Calculated properties

gaseous FeF2(CO)2, name: dicarbonyldifluoroiron / CCSD(T)//ωB97X-D3(BJ) (remark: not checked against measurements; a ground state's spin is unsure) / adiabatic ionisation energy: 8.98 eV / electron affinity (adiabatic): 1.81 eV / anion VDE: 2.59 eV
O_i near the a-HfO<sub>2</sub>/a-InGa<sub>3</sub>Zn<sub>2</sub>O<sub>8</sub> interface, 1.1 Å into the amorphous InGa3Zn2O8 from interface 1, bonded to 1 Hf + 1 O at charge +2, bonded to 1 Ga + 1 Hf + 1 In at charge -2 / HISS (remark: one site in one model; a metastable level in HSE06; the glass itself may hold the carrier; includes a wider rearrangement of the stack; not converged with the cell's size; the same calculation in HSE06 missed its lab check) / (0/-1) charge transition level above the VBM of amorphous InGa<sub>3</sub>Zn<sub>2</sub>O<sub>8</sub>: 2.85 eV
In-Zn-O in the amorphous phase (In:Zn at. ratio 5:1), O atom (bonded to 3 In; 3.84 Å from the defect) at an O vacancy holding two H (charge 0; as two H on metals; the missing O was bonded to 2 In and 1 Zn; nearest metals Zn at 1.9 Å, In at 2.2 Å, In at 2.4 Å, Zn at 3.2 Å and In at 3.4 Å) / HSE06 on r2SCAN geometries (remark: such values missed their lab check; a learned potential made the glass; the structure isn't a minimum in HSE06) / ¹⁷O C_Q: 5.91 MHz
amorphous In-Ga-Zn oxide (In:Ga:Zn = 2:3:1), Zn atom (bonded to 4 O; 2.49 Å from the defect) at an O vacancy (charge +2; the missing O was bonded to 2 Ga and 1 Zn; nearest metals Ga at 1.7 Å, Ga at 2.3 Å, Zn at 2.5 Å, Ga at 3.4 Å and Zn at 3.7 Å) / HSE06 on r2SCAN geometries (remark: such values missed their lab check; a learned potential made the glass; includes a lasting rearrangement of the glass) / ⁶⁷Zn C_Q: -22.9 MHz